Relaxed structures from a DFT study of an O vacancy near the interface of Al2SiO5 on GaN(0001)

They can include metastable forms and reference structures, such as a clean host or a free molecule. Learned potentials proposed many of the starting structures, and made any amorphous part.

A periodic cell (Al30Ga75H4N75O75Si15, charge +1, net moment 1 μB), relaxed in r2SCAN:
274
Lattice="11.4785 0 0 -0.4415 11.47 0 0.5053 -0.5656 23.5528" pbc="T T T"
N 3.635 0.916 0.003
N 0.503 1.64 0.009
N 8.105 5.547 0.049
N 10.301 7.818 0.011
N 7.287 8.639 0.004
N 1.047 10.131 0.005
N 2.724 3.949 0.079
N 9.432 10.855 0.099
Ga 5.432 1.478 0.477
Ga 8.512 0.705 0.551
Ga 7.595 3.742 0.587
Ga 4.536 4.515 0.572
Ga 1.448 5.279 0.639
Ga 9.907 5.991 0.607
Ga 6.741 6.832 0.622
Ga 3.681 7.546 0.562
Ga 0.605 8.327 0.621
Ga 5.887 9.841 0.573
Ga 2.854 10.558 0.6
Ga 2.275 2.173 0.682
Ga 10.745 2.98 0.675
Ga 8.993 9.064 0.728
Ga -0.272 11.373 0.722
N 8.498 0.681 2.502
N 5.429 1.444 2.453
N 7.617 3.748 2.53
N 4.537 4.502 2.533
N 3.641 7.567 2.528
N 5.875 9.884 2.521
N 2.785 10.618 2.549
N 2.317 2.188 2.602
N 10.724 2.972 2.604
N 1.451 5.296 2.576
N 9.85 6.035 2.558
N 6.751 6.821 2.564
N 0.585 8.332 2.555
N 8.976 9.095 2.632
N -0.312 11.377 2.632
Ga 6.738 0.19 3.183
Ga 3.673 0.927 3.198
Ga 8.937 2.47 3.188
Ga 5.852 3.228 3.171
Ga 2.776 3.995 3.194
Ga 11.166 4.766 3.224
Ga 8.071 5.534 3.191
Ga 4.972 6.291 3.173
Ga 1.904 7.066 3.228
Ga 10.304 7.811 3.232
Ga 7.183 8.601 3.215
Ga 4.106 9.347 3.19
Ga 1.031 10.109 3.238
Ga 9.385 10.894 3.236
Ga 0.56 1.696 3.269
N 6.732 0.192 5.137
N 8.938 2.472 5.139
N 5.844 3.236 5.127
N 2.756 3.995 5.149
N 8.061 5.535 5.141
N 4.958 6.298 5.126
N 4.087 9.362 5.148
N 3.647 0.941 5.156
N 0.554 1.701 5.208
N 11.156 4.765 5.166
N 1.883 7.072 5.17
N 10.286 7.837 5.173
N 7.169 8.607 5.158
N 1.004 10.128 5.183
N 9.381 10.902 5.175
Ga 11.588 -0.084 5.843
Ga 8.493 0.699 5.804
Ga 5.404 1.461 5.793
Ga 2.326 2.218 5.822
Ga 10.698 2.982 5.802
Ga 7.609 3.744 5.771
Ga 4.519 4.517 5.774
Ga 1.447 5.282 5.793
Ga 9.831 6.048 5.781
Ga 6.719 6.811 5.763
Ga 3.653 7.578 5.798
Ga 0.572 8.351 5.83
Ga 8.941 9.112 5.793
Ga 5.841 9.881 5.803
Ga 2.767 10.632 5.827
N 5.383 1.473 7.746
N 7.6 3.743 7.728
N 4.496 4.525 7.73
N 1.438 5.294 7.74
N 9.831 6.062 7.724
N 6.702 6.816 7.708
N 3.639 7.585 7.748
N 8.931 9.123 7.74
N 11.563 -0.083 7.809
N 8.49 0.706 7.758
N 2.302 2.219 7.796
N 10.691 2.985 7.757
N 0.574 8.378 7.784
N 5.824 9.893 7.762
N 2.744 10.639 7.796
Ga 11.155 4.775 8.345
Ga 8.044 5.55 8.292
Ga 7.162 8.597 8.346
Ga 6.72 0.217 8.379
Ga 3.639 0.943 8.428
Ga 0.521 1.704 8.411
Ga 8.928 2.483 8.398
Ga 5.817 3.263 8.361
Ga 2.741 4.022 8.4
Ga 4.943 6.3 8.384
Ga 1.883 7.073 8.399
Ga 10.272 7.862 8.35
Ga 4.062 9.351 8.431
Ga 9.34 10.891 8.437
Ga 0.989 10.158 8.484
N 8.053 5.57 10.22
N 6.708 0.253 10.329
N 5.797 3.286 10.314
N 11.154 4.778 10.293
N 4.93 6.285 10.345
N 1.874 7.075 10.344
N 10.29 7.876 10.287
N 7.15 8.589 10.279
N 3.629 0.948 10.41
N 0.484 1.697 10.393
N 8.925 2.503 10.385
N 2.708 4.027 10.379
N 4.051 9.334 10.398
N 9.281 10.896 10.42
N 0.968 10.202 10.517
Ga 7.575 3.824 10.844
Ga 9.825 6.091 10.765
Ga 2.264 2.225 10.909
Ga 6.707 6.813 10.861
Ga 0.561 8.355 10.947
Ga 5.842 9.888 10.867
Ga 8.435 0.737 11.049
Ga 5.392 1.501 10.96
Ga 10.69 3.035 10.967
Ga 4.478 4.536 11.007
Ga 1.395 5.322 10.991
Ga 8.893 9.057 11.023
Ga 11.448 -0.058 11.075
Ga 3.633 7.545 11.083
Ga 2.801 10.63 11.137
H 9.025 8.845 12.532
O 9.795 5.863 12.6
O 6.122 10.149 12.602
O 7.513 3.906 12.704
O 6.86 6.514 12.666
O 5.448 1.86 12.846
O 2.2 2.088 12.792
O 0.925 8.268 12.782
O 11.124 3.19 12.857
O 4.132 4.208 12.884
O 1.095 5.512 12.905
O 3.576 7.104 12.868
O 3.281 10.588 12.937
O 10.958 0.357 12.991
O 8.317 1.1 13.017
Al 8.229 5.507 13.404
Al 0.548 1.771 13.503
Al 7.084 2.346 13.468
Al 10.984 4.872 13.49
Al 3.846 2.311 13.594
Al 2.136 6.725 13.727
Al 9.438 0.149 14.07
Si 6.394 10.05 14.136
Si 0.538 8.912 14.212
Al 6.354 7.081 14.28
O 8.098 10.05 14.262
O 9.271 4.398 14.441
Si 4.277 4.837 14.395
Si 2.8 10.918 14.42
O 1.25 10.341 14.484
O 10.495 8.858 14.626
O 3.418 1.027 14.748
O 8.127 6.994 14.663
O 5.584 5.62 14.833
O 5.917 8.654 14.779
O 6.312 -0.181 15.013
O 7.142 2.716 15.139
O 4.112 3.341 15.11
O 2.971 5.599 15.076
O 1.317 7.687 15.077
Al 8.845 8.556 15.079
O 0.494 1.507 15.177
O 11.259 5.41 15.386
Si 9.837 4.672 15.896
O 3.454 10.34 15.862
O 9.277 0.348 15.991
Al 0.398 6.813 16.339
Al 5.469 -0.22 16.55
Al 0.979 0.752 16.619
Al 3.514 2.402 16.626
Si 6.67 2.577 16.619
O 10.173 3.277 16.665
O 1.853 3.518 16.734
O 8.644 9.181 16.705
O 5.291 1.676 16.817
O 9.125 5.708 16.824
Al 2.854 5.073 16.9
O 0.618 10.524 17.058
Si 8.146 10.632 17.064
O 2.642 0.945 17.258
O 11.12 7.986 17.336
O 6.648 4.072 17.387
Al 9.636 1.593 17.451
O 7.742 1.75 17.532
Al 0.341 3.249 17.546
O 1.549 6.147 17.458
Al 2.561 10.603 17.467
O 6.529 10.55 17.471
O 3.974 3.874 17.743
O 3.898 6.65 17.732
O 6.708 6.818 17.713
O 11.427 1.528 17.806
Al 7.806 5.492 17.885
Si 0.214 9.284 18.048
O 4.175 10.844 18.183
O 1.899 9.007 18.293
O 9.306 -0.131 18.399
Si 5.334 6.956 18.505
Al 2.407 7.302 18.535
Al 5.395 4.047 18.727
O 11.309 4.157 18.946
O 5.109 8.421 19.137
Al 5.522 10.178 19.085
O 9.306 2.39 19.183
O 8.652 4.93 19.319
O 10.835 9.773 19.294
Al 7.583 1.783 19.376
O 5.415 5.624 19.541
O 6.199 2.808 19.64
Si 9.847 3.917 19.583
O 7.084 0.132 19.891
Al 9.592 10.757 19.933
O 2.064 6.919 20.137
O 5.48 10.006 21.013
O 8.214 9.953 21.03
O 10.529 0.646 21.074
O 1.677 -0.45 21.192
O 10.222 3.573 21.18
O 9.432 7.468 21.167
O 7.762 2.035 21.259
O 1.409 2.528 21.276
O 2.35 4.709 21.329
O 6.418 7.543 21.296
O 3.017 9.109 21.306
O 4.628 2.648 21.39
O 11.54 5.878 21.366
O 0.354 8.536 21.446
Si 6.81 10.864 21.404
Si 6.267 2.948 21.527
O 6.717 4.488 21.48
Al 5.746 5.911 21.534
Si 2.556 6.322 21.533
O 4.143 6.721 21.463
Al 0.474 4.185 21.607
Al 4.667 8.495 21.557
Al 0.807 0.928 21.692
Al 9.48 2.021 21.694
Al 7.977 8.166 21.697
Al 3.047 3.163 21.798
Si 10.886 7.262 21.797
Si 1.576 9.562 21.784
H 4.082 0.342 22.535
H 8.555 4.974 22.581
H 9.985 10.238 22.637
N 7.282 -0.355 23.159
N 2.355 6.511 23.339
N 6.358 2.679 23.381
N 9.488 1.927 23.528
N 11.721 4.145 23.516
N 5.515 5.731 23.513
N 4.675 8.747 23.483

A periodic cell (Al30Ga75H4N75O75Si15), relaxed in r2SCAN:
274
Lattice="11.4785 0 0 -0.4415 11.47 0 0.5053 -0.5656 23.5528" pbc="T T T"
N 3.618 0.894 0.033
N 0.512 1.654 0.045
N 10.282 7.841 0.013
N 7.26 8.648 0.05
N 1.013 10.13 0.037
N 2.737 3.937 0.06
N 8.087 5.559 0.081
N 9.402 10.879 0.099
Ga 8.467 0.72 0.538
Ga 5.423 1.435 0.514
Ga 10.695 2.981 0.609
Ga 7.568 3.735 0.555
Ga 4.542 4.473 0.556
Ga 1.442 5.26 0.613
Ga 9.908 5.99 0.574
Ga 6.746 6.847 0.64
Ga 3.681 7.509 0.562
Ga 0.589 8.322 0.616
Ga 5.859 9.861 0.59
Ga 2.835 10.527 0.594
Ga 2.261 2.167 0.676
Ga 8.98 9.094 0.715
Ga -0.307 11.393 0.715
N 8.482 0.678 2.518
N 5.411 1.436 2.49
N 7.592 3.744 2.524
N 4.532 4.484 2.53
N 9.842 6.035 2.549
N 3.636 7.545 2.539
N 2.314 2.183 2.608
N 10.703 2.971 2.579
N 1.45 5.282 2.567
N 6.743 6.819 2.585
N 0.575 8.321 2.559
N 8.966 9.098 2.633
N 5.858 9.875 2.553
N 2.775 10.605 2.558
N -0.327 11.374 2.638
Ga 6.729 0.181 3.189
Ga 3.656 0.916 3.197
Ga 0.543 1.701 3.238
Ga 8.923 2.469 3.161
Ga 5.842 3.218 3.173
Ga 2.77 3.986 3.18
Ga 11.156 4.756 3.188
Ga 8.065 5.524 3.172
Ga 4.967 6.273 3.165
Ga 1.893 7.051 3.213
Ga 10.289 7.808 3.213
Ga 7.176 8.6 3.209
Ga 4.095 9.33 3.183
Ga 1.015 10.104 3.222
Ga 9.37 10.898 3.227
N 6.724 0.185 5.148
N 8.929 2.467 5.127
N 5.837 3.226 5.131
N 2.754 3.987 5.142
N 11.152 4.759 5.144
N 8.054 5.526 5.134
N 4.954 6.285 5.125
N 4.08 9.35 5.147
N 3.64 0.931 5.16
N 0.549 1.699 5.191
N 1.875 7.062 5.161
N 10.276 7.833 5.165
N 7.164 8.6 5.159
N 0.996 10.121 5.175
N 9.372 10.897 5.173
Ga 11.581 -0.086 5.818
Ga 8.488 0.697 5.794
Ga 5.398 1.453 5.792
Ga 2.319 2.212 5.808
Ga 10.692 2.978 5.775
Ga 7.604 3.736 5.759
Ga 4.514 4.507 5.767
Ga 1.441 5.27 5.773
Ga 9.826 6.039 5.755
Ga 6.715 6.804 5.753
Ga 3.647 7.565 5.783
Ga 0.565 8.342 5.809
Ga 8.933 9.108 5.782
Ga 5.836 9.872 5.793
Ga 2.761 10.619 5.813
N 5.386 1.464 7.746
N 10.691 2.98 7.732
N 7.596 3.733 7.718
N 4.497 4.512 7.721
N 1.44 5.281 7.722
N 9.828 6.05 7.7
N 6.698 6.811 7.705
N 3.638 7.572 7.731
N 8.922 9.117 7.734
N 11.562 -0.084 7.786
N 8.489 0.699 7.75
N 2.308 2.212 7.786
N 0.569 8.366 7.764
N 5.827 9.884 7.751
N 2.748 10.624 7.78
Ga 11.156 4.768 8.324
Ga 8.043 5.54 8.274
Ga 10.265 7.848 8.322
Ga 6.72 0.204 8.376
Ga 3.642 0.927 8.414
Ga 0.523 1.705 8.388
Ga 8.932 2.478 8.38
Ga 5.815 3.256 8.365
Ga 2.745 4.017 8.398
Ga 4.935 6.285 8.374
Ga 1.882 7.06 8.378
Ga 7.154 8.593 8.351
Ga 4.071 9.335 8.413
Ga 0.985 10.151 8.45
Ga 9.343 10.887 8.422
N 8.052 5.558 10.198
N 6.713 0.237 10.322
N 5.798 3.281 10.32
N 11.159 4.777 10.265
N 4.915 6.267 10.325
N 1.873 7.064 10.318
N 10.278 7.86 10.252
N 7.14 8.586 10.296
N 3.642 0.917 10.391
N 0.501 1.709 10.357
N 8.937 2.498 10.358
N 2.721 4.027 10.378
N 4.072 9.312 10.367
N 9.294 10.893 10.404
N 0.963 10.195 10.461
Ga 9.823 6.077 10.75
Ga 7.586 3.81 10.834
Ga 6.694 6.79 10.834
Ga 2.291 2.215 10.881
Ga 0.551 8.347 10.891
Ga 5.84 9.889 10.914
Ga 11.471 -0.042 11.046
Ga 8.44 0.736 11.03
Ga 5.398 1.488 10.958
Ga 10.7 3.039 10.956
Ga 1.393 5.315 10.992
Ga 8.903 9.051 10.996
Ga 4.482 4.529 11.054
Ga 3.626 7.535 11.07
Ga 2.796 10.587 11.094
H 9.034 8.82 12.501
O 9.773 5.825 12.572
O 6.741 6.374 12.616
O 2.257 2.059 12.736
O 7.58 3.858 12.693
O 0.865 8.25 12.703
O 6.055 10.227 12.664
O 5.466 1.84 12.827
O 11.127 3.219 12.825
O 11.038 0.405 12.91
O 4.141 4.177 12.937
O 1.092 5.505 12.902
O 3.579 7.073 12.851
O 3.221 10.274 12.866
O 8.314 1.076 12.964
Al 8.216 5.464 13.394
Al 0.606 1.826 13.463
Al 7.096 2.325 13.464
Al 10.964 4.889 13.524
Al 3.853 2.21 13.64
Al 2.157 6.687 13.738
Al 9.519 0.163 13.989
Si 0.512 8.91 14.122
Al 6.269 7.018 14.205
Si 6.446 10.045 14.174
O 8.125 10.051 14.215
Si 2.779 10.748 14.325
O 1.168 10.363 14.382
O 9.288 4.452 14.523
Si 4.224 4.761 14.469
O 8.058 6.966 14.501
O 3.587 0.79 14.604
O 10.481 8.791 14.559
O 5.885 8.617 14.756
O 5.518 5.594 14.889
Al 8.822 8.503 14.939
O 1.383 7.761 15
O 0.879 1.798 15.108
O 6.955 2.761 15.107
O 2.929 5.578 15.124
O 3.979 3.261 15.164
O 6.331 -0.366 15.262
O 11.217 5.643 15.335
O 9.81 0.611 15.607
O 3.317 10.05 15.79
Si 9.841 4.9 15.966
Al 0.435 6.977 16.287
Al 0.98 0.934 16.547
Al 5 10.285 16.505
O 8.401 8.752 16.571
Si 6.75 2.718 16.658
O 9.003 5.961 16.785
Al 3.551 2.58 16.861
O 10.252 3.678 16.887
O 1.796 3.633 17.04
Al 2.776 5.167 17.008
O 0.618 10.673 17.004
O 2.683 1.042 17.199
Al 9.625 1.136 17.225
O 5.336 2.187 17.243
O 11.095 8.153 17.201
O 7.931 1.886 17.404
O 6.801 4.237 17.445
Al 2.475 10.7 17.378
O 1.551 6.352 17.467
O 11.327 1.582 17.725
O 6.149 9.542 17.676
Al 0.239 3.316 17.783
O 3.972 4.116 17.838
O 3.942 6.804 17.803
Si 7.605 8.765 17.919
Al 7.875 5.579 18.008
Si 0.157 9.423 17.985
O 6.81 7.107 18.103
O 4.095 10.703 18.072
O 1.816 9.131 18.318
O 9.091 0.168 18.625
Al 2.411 7.466 18.59
Al 5.492 3.847 18.689
Si 5.255 6.942 18.776
Al 7.732 1.426 19.186
O 10.684 9.839 19.172
Al 5.261 10.105 19.271
O 11.319 4.024 19.359
O 8.767 5.116 19.405
Al 9.001 10.154 19.469
O 5.508 5.513 19.553
O 4.842 8.317 19.564
O 6.804 -0.023 19.694
O 9.095 2.475 19.723
O 6.415 2.676 19.695
Si 9.752 3.956 19.855
O 2.084 6.929 20.148
O 8.046 10.034 21.111
O 1.804 -0.402 21.247
O 9.4 7.625 21.191
O 5.367 10.11 21.206
O 10.611 0.716 21.295
O 1.417 2.528 21.289
O 4.58 2.683 21.257
O 2.3 4.725 21.332
O 6.438 7.469 21.337
Si 7.16 -0.379 21.425
O 7.602 1.354 21.418
Si 6.228 2.821 21.45
O 11.499 5.942 21.371
O 0.325 8.602 21.427
O 2.982 9.012 21.402
O 10.083 3.707 21.463
Al 0.421 4.201 21.513
O 6.766 4.352 21.509
Si 2.564 6.322 21.546
O 4.172 6.613 21.504
Al 9.447 1.949 21.588
Al 5.799 5.814 21.591
Al 4.67 8.454 21.565
Al 0.792 0.926 21.697
Al 7.916 8.265 21.748
Al 3.01 3.176 21.773
Si 10.858 7.331 21.792
Si 1.565 9.584 21.811
H 4.064 0.308 22.566
H 8.563 4.964 22.614
H 9.952 10.353 22.631
N 7.22 -0.418 23.305
N 6.321 2.618 23.35
N 2.352 6.506 23.358
N 9.416 1.936 23.516
N 11.727 4.158 23.506
N 5.538 5.69 23.545
N 4.66 8.699 23.522

A periodic cell (Al30Ga75H4N75O75Si15, charge +1, net moment 1 μB), relaxed in r2SCAN:
274
Lattice="11.4785 0 0 -0.4415 11.47 0 0.5053 -0.5656 23.5528" pbc="T T T"
N 0.51 1.649 0.019
N 2.745 3.933 0.028
N 10.288 7.85 0.024
N 7.27 8.648 0.02
N 1.028 10.138 0.037
N 8.107 5.562 0.059
N 9.416 10.868 0.111
Ga 5.437 1.419 0.434
Ga 8.471 0.71 0.522
Ga 7.614 3.73 0.486
Ga 4.538 4.494 0.539
Ga 10.715 2.993 0.616
Ga 1.45 5.276 0.616
Ga 9.92 6.001 0.584
Ga 6.754 6.849 0.623
Ga 3.68 7.523 0.571
Ga 0.591 8.333 0.633
Ga 5.871 9.859 0.575
Ga 2.849 10.529 0.6
Ga 2.271 2.167 0.659
Ga 8.973 9.082 0.731
Ga -0.295 11.387 0.725
N 5.419 1.443 2.424
N 8.489 0.68 2.495
N 7.599 3.735 2.461
N 4.542 4.479 2.498
N 9.848 6.035 2.549
N 3.639 7.546 2.538
N 5.864 9.875 2.538
N 2.316 2.184 2.584
N 10.711 2.972 2.57
N 1.459 5.283 2.56
N 6.747 6.818 2.566
N 0.578 8.325 2.567
N 8.965 9.096 2.64
N 2.781 10.609 2.553
N -0.322 11.377 2.637
Ga 5.855 3.212 3.144
Ga 6.73 0.185 3.166
Ga 3.668 0.923 3.179
Ga 0.549 1.702 3.242
Ga 8.926 2.467 3.151
Ga 2.777 3.984 3.175
Ga 11.162 4.758 3.194
Ga 8.066 5.518 3.155
Ga 4.974 6.272 3.157
Ga 1.897 7.053 3.22
Ga 10.291 7.809 3.225
Ga 7.174 8.598 3.212
Ga 4.103 9.333 3.185
Ga 1.022 10.108 3.231
Ga 9.371 10.898 3.228
N 6.722 0.188 5.128
N 3.644 0.935 5.143
N 8.927 2.469 5.114
N 5.839 3.224 5.104
N 2.756 3.987 5.131
N 11.152 4.759 5.143
N 8.051 5.52 5.117
N 4.954 6.281 5.113
N 4.08 9.349 5.144
N 0.549 1.701 5.188
N 1.874 7.061 5.162
N 10.274 7.832 5.169
N 7.161 8.597 5.157
N 0.995 10.122 5.177
N 9.369 10.9 5.17
Ga 11.578 -0.084 5.822
Ga 8.482 0.699 5.793
Ga 5.4 1.454 5.786
Ga 2.321 2.212 5.807
Ga 10.688 2.978 5.779
Ga 7.601 3.735 5.758
Ga 4.517 4.503 5.763
Ga 1.441 5.269 5.777
Ga 9.821 6.036 5.758
Ga 6.714 6.799 5.752
Ga 3.647 7.563 5.782
Ga 0.563 8.341 5.816
Ga 8.93 9.108 5.785
Ga 5.836 9.875 5.791
Ga 2.762 10.623 5.811
N 5.383 1.464 7.742
N 10.68 2.98 7.736
N 7.588 3.732 7.717
N 4.492 4.509 7.718
N 1.432 5.278 7.724
N 9.816 6.048 7.703
N 6.692 6.806 7.702
N 3.633 7.567 7.729
N 8.918 9.118 7.734
N 5.823 9.885 7.749
N 11.554 -0.083 7.786
N 8.477 0.701 7.751
N 2.302 2.213 7.782
N 0.563 8.364 7.768
N 2.742 10.625 7.777
Ga 11.146 4.769 8.331
Ga 8.033 5.536 8.287
Ga 10.256 7.847 8.327
Ga 7.15 8.589 8.347
Ga 6.712 0.202 8.387
Ga 3.636 0.929 8.412
Ga 0.516 1.706 8.392
Ga 8.921 2.478 8.39
Ga 5.809 3.254 8.372
Ga 2.74 4.017 8.402
Ga 4.93 6.282 8.379
Ga 1.877 7.058 8.383
Ga 4.064 9.333 8.408
Ga 0.977 10.151 8.45
Ga 9.335 10.889 8.425
N 8.033 5.553 10.216
N 6.699 0.229 10.345
N 5.785 3.277 10.329
N 11.143 4.78 10.274
N 4.904 6.265 10.335
N 1.863 7.062 10.324
N 10.264 7.86 10.259
N 7.134 8.581 10.289
N 3.63 0.922 10.388
N 0.488 1.71 10.362
N 8.919 2.499 10.374
N 2.709 4.028 10.384
N 4.061 9.307 10.36
N 9.281 10.897 10.407
N 0.949 10.194 10.462
Ga 9.805 6.078 10.764
Ga 6.68 6.794 10.848
Ga 2.279 2.216 10.887
Ga 7.567 3.807 10.863
Ga 0.539 8.345 10.893
Ga 5.828 9.875 10.908
Ga 8.429 0.736 11.046
Ga 5.383 1.488 10.972
Ga 10.687 3.04 10.962
Ga 1.378 5.314 10.999
Ga 8.89 9.054 11
Ga 11.457 -0.041 11.052
Ga 4.469 4.527 11.064
Ga 3.615 7.535 11.079
Ga 2.784 10.589 11.075
H 9.024 8.851 12.512
O 9.738 5.835 12.59
O 6.716 6.414 12.644
O 2.24 2.068 12.745
O 7.529 3.862 12.729
O 0.85 8.233 12.706
O 6.07 10.058 12.68
O 5.447 1.828 12.846
O 11.102 3.223 12.834
O 3.23 10.3 12.842
O 11.012 0.413 12.921
O 1.073 5.502 12.913
O 3.57 7.084 12.869
O 8.279 1.062 12.994
O 4.135 4.172 12.957
Al 8.178 5.479 13.416
Al 0.587 1.832 13.468
Al 7.066 2.32 13.51
Al 10.937 4.894 13.528
Al 3.836 2.21 13.654
Al 2.147 6.675 13.749
Al 9.508 0.177 14.017
Si 0.508 8.897 14.123
Al 6.23 7.05 14.237
Si 6.449 10.045 14.197
O 8.122 10.049 14.271
O 1.153 10.359 14.347
Si 2.761 10.75 14.296
O 9.247 4.448 14.53
Si 4.222 4.754 14.49
O 8.021 6.997 14.538
O 3.549 0.789 14.614
O 10.486 8.768 14.593
O 5.506 5.606 14.912
O 5.867 8.648 14.903
O 1.367 7.75 15.015
Al 8.831 8.506 14.965
O 0.844 1.794 15.117
O 2.917 5.564 15.131
O 6.305 -0.346 15.244
O 6.914 2.703 15.177
O 3.993 3.252 15.193
O 11.174 5.641 15.352
O 9.789 0.606 15.644
O 3.298 10.015 15.736
Si 9.805 4.878 15.973
Al 0.396 6.979 16.297
Al 5 10.171 16.423
Al 0.965 0.918 16.546
O 8.501 8.749 16.64
Si 6.72 2.648 16.732
O 8.946 5.918 16.798
Al 3.517 2.574 16.882
O 10.223 3.648 16.886
O 1.785 3.609 17.015
Al 2.753 5.157 17.008
O 0.608 10.651 16.968
O 2.67 1.02 17.205
Al 9.606 1.123 17.265
O 11.083 8.14 17.267
Al 2.486 10.677 17.325
O 5.295 2.177 17.369
O 7.891 1.8 17.474
O 6.776 4.158 17.529
O 1.509 6.325 17.469
O 11.328 1.565 17.75
O 6.191 9.53 17.658
Al 11.709 3.307 17.761
O 3.893 6.767 17.778
Si 7.522 8.612 17.835
O 3.928 4.106 17.874
Al 7.841 5.501 18.029
O 6.745 7.036 18.009
Si 0.175 9.429 17.988
O 4.112 10.626 17.997
O 1.832 9.127 18.285
Al 2.372 7.452 18.569
O 9.151 0.148 18.71
Si 5.198 6.896 18.749
Al 5.422 3.766 18.755
O 10.797 9.896 19.229
Al 5.262 10.079 19.233
Al 7.777 1.381 19.293
O 11.349 4.065 19.325
O 8.777 5.129 19.422
O 5.493 5.502 19.549
O 4.832 8.29 19.514
O 6.748 -0.033 19.66
O 9.174 2.491 19.662
O 6.476 2.651 19.832
Si 9.791 3.98 19.824
Al 9.564 10.818 19.979
O 2.058 6.977 20.151
O 10.689 0.607 21.125
O 4.538 3.171 21.07
O 8.169 10.01 21.054
O 1.844 -0.407 21.229
O 9.404 7.575 21.188
O 5.456 10.04 21.18
O 7.956 1.097 21.269
O 1.416 2.538 21.266
O 2.224 4.782 21.336
O 6.433 7.507 21.316
Si 7.251 -0.439 21.355
Si 6.146 3.083 21.438
O 10.129 3.68 21.437
O 11.487 5.962 21.374
O 3.003 9.026 21.397
Al 9.515 1.935 21.538
Al 0.413 4.244 21.526
O 6.858 4.514 21.502
Si 2.539 6.37 21.547
O 4.152 6.634 21.489
O 0.308 8.633 21.451
Al 5.779 5.881 21.578
Al 4.687 8.456 21.561
Al 0.881 0.927 21.698
Al 7.942 8.265 21.705
Al 2.966 3.274 21.753
Si 10.853 7.342 21.805
Si 1.584 9.579 21.818
H 4.038 0.263 22.528
H 8.586 5.008 22.592
H 9.978 10.26 22.649
N 6.326 2.615 23.193
N 7.244 -0.428 23.265
N 2.352 6.526 23.362
N 4.126 0.33 23.544
N 9.472 1.91 23.453
N 11.738 4.166 23.505
N 5.532 5.702 23.528
N 4.666 8.703 23.517
